Computed values

monoclinic ZrO2 (space group P21/c), interstitial O, net spin 1 μB at charge -1 and 0 μB at charge -2; r2SCAN (remark: one charge is never the lowest (negative U); the host also self-traps holes; from an extrapolated curve; such barriers missed their lab check, and real ones can be far lower); classical hole trapping barrier from configuration-coordinate potential energy curves, defect charge -2 before capture: 0.00 eV; Marcus barrier height for hole trapping at the defect with charge -2: 0.00 eV
amorphous SiO2 between TaN(001) electrodes with 4.0 more O per nm², Si atom (bonded to 3 O at 1.65 to 1.70 Å and 1 Si at 2.41 Å; 1.2 Å from the defect's centre; 5.1 Å into the amorphous SiO2 from the electrode's outer plane) at an O vacancy (3.9 Å into the amorphous SiO2 from the electrode's outer plane) in a stack; PBEsol ΔSCF on r2SCAN geometries (remark: atoms' shifts narrowly missed their lab check; one small model of the interface; the shift's zero is unsure by a few tenths of an eV; the frozen core made Si's shifts 12% too large in test molecules); Si 2p BE shift (reference: mean peak position in defect-free amorphous SiO<sub>2</sub>, 3–5.5 Å from the metal): -1.06 eV; initial-state component of the Si 2p CLS vs. the mean line in defect-free a-SiO<sub>2</sub> at 3–5.5 Å from the metal: -0.40 eV; final-state contribution to the Si 2p core-level shift relative to the average line 3 to 5.5 Å from the metal in defect-free amorphous SiO<sub>2</sub>: -0.66 eV
cleavage of the Sn-N bond by aqueous F⁻ in the Sn(OH)<sub>3</sub>-NHSn(OH)<sub>3</sub> cluster model of an oxidized Sn nitride surface, extra explicit waters: 3, etchant: 1 M, path: new group binds to the metal first; ωB97M-V/SMD//B3LYP-D4 (remark: this method missed its lab check; includes the metal's uptake of water; the metal may hold too few waters; forms with a further bridge, which can be much lower, were left out); E<sub>el</sub>(TS1) − E<sub>el</sub>(separated reactants) for Sn–F bond formation with H transfer: -162.9 kJ mol⁻¹
reaction CH<sub>3</sub>OH* + F* → CH<sub>3</sub>O* + HF* on Ir(211) precovered with 12.8 F per nm², periodic surface cell of 1.09 square nanometres; rev-vdW-DF2 (remark: the layer rearranges into a higher form than its reference, and a lower one may exist); length of the breaking O-H bond in the transition state: 1.93 Å; TS H···F distance (bond formation): 0.97 Å; absolute value of the transition-state imaginary frequency, frozen slab: 520 cm⁻¹; Bader charge on the adsorbate in the transition state (net): -0.10 e; zero-point energy correction to the forward activation energy: -0.08 eV
Al1 Zr1 (space group Cmcm), additional atom of zirconium, in an Al site, the original Al pushed off it; LAK + defect scattering theory (remark: not checked against measurements; less reliable, as a host atom has left its site; may depend on the cell's size; another form may be the real one); orientationally averaged specific residual resistivity (dilute limit): 56.3 μΩ cm per at.%
tungsten carbide (space group P-6m2), V_W–S complex, S at a site neighboring 2 C; r2SCAN; net Bader charge of sulfur: 0.06 e; S Bader volume: 12.3 Å³
alpha-Al2O3 (space group R-3c), N on O's site next to a vacancy of O, net spin 0 μB at charge +3 and 1 μB at charge +2, in a metastable form at charge +2; HSE06 (remark: it has rearranged away from the named sites; a lower electronic state was found; one vibration describes it poorly; such barriers missed their lab check, and real ones can be far lower); classical hole trapping barrier from configuration-coordinate potential energy curves, defect charge +2 before capture: 0.79 eV; Marcus barrier height for hole trapping at the defect with charge +2: 0.39 eV
V_As–H complex near the interface of Al<sub>2</sub>O<sub>3</sub> with As-terminated GaAs(001), top interface Al<sub>2</sub>O<sub>3</sub>/GaAs(001) with As termination, no. 1, 0.7 Å on the GaAs side; HISS (remark: one site in one model; the defect moves or rebonds away from this site; includes a wider rearrangement of the stack; its depth differs with its charge; not checked against measurements); H binding energy at fixed charge state q = +1 (free-atom reference, positive = bound): 2.19 eV; H binding energy at fixed charge state q = 0 (free-atom reference, positive = bound): 3.36 eV; H binding energy E<sub>b</sub> (free-atom reference, E<sub>F</sub> at the GaAs VBM, positive = bound): 3.17 eV